Simulation summary

Calculations on YLuV₂O₈ (I4̄m2) with CHGNet 0.3.0 (machine-learned potential) yield a frequency of the lowest Γ-point optical mode (negative values denote imaginary frequencies) of 90.73 cm⁻¹.